With DD-PBE0 on HSE06 geometries, we obtain for a nearest-neighbor Ge_Zr–Y_Zr pair in monoclinic O2Zr (charge 0, spin 1/2, about C1 symmetry, nucleus: Zr with 7 O at 2.02 to 2.36 Å, 2.12 Å from the atom with the most spin) (remark: a lower, rearranged state exists; the isotropic part is numerically unsure by about 3 MHz; the isotropic part lacks core polarization) a ⁹¹Zr Fermi contact term A_iso of 13.2 MHz.